Simulation summary

Formula  Space group  Case  Method  Remark  Result
VMnB  Fmmm  -  revTPSS  -  density of electronic states g(E) within roughly 0.4 eV on either side of the Fermi level 0.840 states/eV per atom; degree of spin polarisation around E_F 5.16 %; largest local magnetic moment (spin contribution) 0.636 Bohr magnetons
Ti₂ZrCN₂  I4mm  P-for-N substitution (next to 2 Ti and 4 Zr), 1-in-10 replacement  DFT-PBEsol  -  density of electronic states g(E) within roughly 0.4 eV on either side of the Fermi level 0.337 states/eV per atom
CdHg4Te5  F222  Bi substituting for Hg (site 1 of 2), 1 in 12  optB88-vdW  doubtful: it includes the strain energy of another functional's geometry  energy of substitution 0.8 eV
FeNiB₂(010) surface  Pmn2₁  10.2 Å slab  revPBE  doubtful: it includes the strain energy of another functional's geometry  γ_surf 2.4 J m-2
LuAuSn  -  film, in (110) orientation,, roughly 7 Å in thickness, outermost Au sites occupied by Zn  DFT (LDA)  -  electron affinity χ 4.2 eV
Fe  Fm-3m  -  DFT (LDA)  doubtful  density of electronic states g(E) within roughly 0.2 eV on either side of the Fermi level 1.606 states/eV per atom; ⟨v_F⟩ 3.786 10⁵ m/s
ordered GaSe₀.₅S₀.₅  -  neutral S on the Se site in a sheet, calculated in a cell of 48 atoms  DFT-PBE  -  ionization potential 5.5 eV
In₂GaAlN₄  I-4  neutral O interstitial, calculated in a cell of 32 atoms  HSE06@PBE  -  calculated widest band gap in the vicinity of the Fermi level 1.875 eV; calculated E_LUMO − E_HOMO 1.875 eV